Calculated properties

PET-OMat-S+D3(BJ) (machine-learned potential) run on CuPt-ordered In0.5Ga0.5As in R3m, no. 160, (11-20) surface plane, 8.3 Å film finished: surface energy = 0.67 J/m²
GGA-PBEsol run on HfSSe, two-dimensional (2D) nanosheet finished: lattice constant a = 3.555 Å, mean distance to the nearest neighbour = 2.591 Å, height between the outermost atoms = 3.235 Å, mean distance from Hf to its 6 nearest neighbours = 2.615 Å
GGA-PBEsol run on GaInNSb in R3m, no. 160, neutral vacancy on the nitrogen sublattice (VN), 28-atom cell finished: largest shift of a host atom = 1.352 Å
MACE-MPA-0 (machine-learned potential) run on FeCl3, sheet (remark: not the ground state) finished: mean in-plane Young's modulus of the sheet = 5.88 N/m
HSE06 hybrid DFT run on InTe (indium monotelluride), two-dimensional (2D) nanosheet finished: ionization potential = 5.86 eV
r2SCAN meta-GGA run on Al3NPSb in Cm, no. 8 finished: lattice constant a = 12.57 Å, lattice constant b = 3.702 Å, lattice constant c = 5.266 Å
PBE+D3(BJ) run on S4SnTi in P-3m1, no. 164, bismuth incorporated on the sulfur sublattice (BiS) (next to 3 Ti), under -1.2% of biaxial strain in the (0001) plane, 1 in 16 finished: calculated gap between filled and empty levels = 0.000 eV
GGA-PBE run on O6PbSrTiZr in I-4, no. 82, (100) surface plane, 8.6 Å film finished: ionization potential = 5.81 eV
GGA-PBE run on Bi2Sb2SeTe5 in Cm, (010) surface, 6.4 Å film finished: calculated band gap = 0.17 eV
r2SCAN meta-GGA run on Cu3Ga in P63/mmc, neutral Cu-on-Ga antisite, 24-atom cell (remark: doubtful) finished: density of states within about 0.4 eV of the Fermi level = 0.298 states/eV per atom
SevenNet-l3i5 (machine-learned potential) run on O3SZr2 in Pmn2_1, no. 31 finished: shear modulus (Hill average) = 49.39 GPa, Young's modulus (Hill average) = 134.4 GPa, highest zone-centre vibration of the computed cell = 597.8 cm⁻¹, Poisson's ratio (Hill average) = 0.360, longitudinal speed of sound in a polycrystal = 6.199 km/s, transverse speed of sound in a polycrystal = 2.896 km/s
HSE06@PBE run on Al2GaP3 in P3m1, no. 156, (11-20) surface plane, 5.8 Å film finished: calculated band gap = 1.23 eV
GGA-PBE run on Ga2Ni3Sb2 in C2/m, no. 12, (001) surface plane, 15.4 Å film finished: mean distance to the nearest neighbour = 2.433 Å, distance between the film's outermost nuclei = 12.86 Å, shortest distance between two atoms = 2.366 Å
PW91 run on In2GaSb3 in Imm2 finished: calculated band gap = 0.00 eV
GGA-PBE run on Mg5CdTe5Se in P31m finished: hole mass (harmonic mean over directions) = 0.488 m_e, energy of mixing from Cd6Te5Se and Mg6Te5Se in the P31m structure = 4.507 meV/atom
MACE-MPA-0+D3(BJ) (machine-learned potential) run on CuPt-ordered In0.5Ga0.5Sb in R3m, no. 160, (11-20) surface plane, 6.8 Å film finished: surface energy = 0.59 J/m²